DFT results

When AlRuReO₆ (space group P4₂nm, #102) is calculated with r2SCAN, Reuss's bound at 300 K, the r2SCAN Reuss-averaged bulk modulus at 300 K is 256 GPa.

When BaIrSbF (space group P4/mmm, #123) is calculated with r2SCAN, Reuss's bound at 300 K, the r2SCAN Reuss-averaged bulk modulus at 300 K is 65 GPa.

When rock-salt barium oxide (space group Fm-3m, #225) is calculated with r2SCAN, Reuss's bound at 300 K, the r2SCAN Reuss-averaged bulk modulus at 300 K is 71.5 GPa. In experiments on it, the bulk modulus is 72 GPa (rock salt, 280 K, adiabatic, Hill average of single-crystal constants, ultrasonic pulse).

When Rb2NaYF6 (space group I4/m) is calculated with r2SCAN+rVV10, Reuss's bound at 300 K, the r2SCAN Reuss-averaged bulk modulus at 300 K is 38 GPa.